B3 AlAs, As_Al center, charge 0, atom: As with 4 As at 2.59 to 2.61 Å, part of the defect / r²SCAN ΔSCF (remark: such values missed their lab check) / initial-state contribution to the As 3d core-level shift relative to the perfect crystal: 1.36 eV